When Fe_i in monoclinic hafnium oxide (charge +2, spin 2, about Ci symmetry, nucleus: Hf with 7 O at 2.03 to 2.24 Å, 3.79 Å from the atom with the most spin, mean of 2 alike) is calculated with r2SCAN on HSE06 geometries, the ∫(ρ↑ − ρ↓) dV over the atom's Voronoi cell is 0.005 electrons.
We ran PBEsol on HSE06 geometries on Zn_Si in 4H-silicon carbide (4H polytype, charge +1, spin 3/2, on the hexagonal site of Si, about C3v symmetry, nucleus: Si with 4 C at 1.87 to 1.89 Å, 1.87 Å from the atom with the most spin, mean of 3 alike) and found that its ∫(ρ↑ − ρ↓) dV over the atom's Voronoi cell is 0.012 electrons.
When Ag_Si in diamond cubic silicon (charge -2, spin 1/2, about C1 symmetry, nucleus: Si with 3 Si at 2.31 to 2.36 Å and 1 Ag at 2.40 Å, 3.79 Å from the atom with the most spin) is calculated with r2SCAN on HSE06 geometries, the ∫(ρ↑ − ρ↓) dV over the atom's Voronoi cell is 0.138 electrons.
When Ta_i in β-silicon nitride (charge -2, spin 1/2, about C1 symmetry, nucleus: Si with 4 N at 1.71 to 1.75 Å, 3.46 Å from the atom with the most spin, mean of 2 alike) is calculated with DD-PBE0 on HSE06 geometries (remark: a lower, rearranged state exists), the ∫(ρ↑ − ρ↓) dV over the atom's Voronoi cell is 0.003 electrons.
When Ga on Si's site in alpha-quartz SiO2 in P3221 (charge +1, spin 1, about C1 symmetry, nucleus: Si with 4 O at 1.58 to 1.69 Å, 1.69 Å from the atom with the most spin, the lower in isotropic coupling's size of 2 such) is calculated with PBEsol on HSE06 geometries (remark: HSE06, which gave the structure, may spread the hole too far), the ∫(ρ↑ − ρ↓) dV over the atom's Voronoi cell is -0.010 electrons.